compound  system  theory  remark  quadrupole coupling C_Q of ¹⁷O [MHz]  field-gradient asymmetry η
a-InGaZnO (In:Ga:Zn = 2:3:1)  O atom (neighbours Ga at 1.86 Å (which has 5 O), Zn at 2.03 Å (5 O), In at 2.10 Å (6 O); 2.85 Å from the defect) at interstitial H (charge -1; as H on metal; nearest metals Zn at 1.7 Å, Zn at 2.0 Å, In at 2.4 Å, In at 2.8 Å and Ga at 3.6 Å)  HSE06 on r2SCAN geometries  such values missed their lab check; a learned potential made the glass; usually not the lowest form at this charge; includes a lasting rearrangement of the glass  4.73  0.35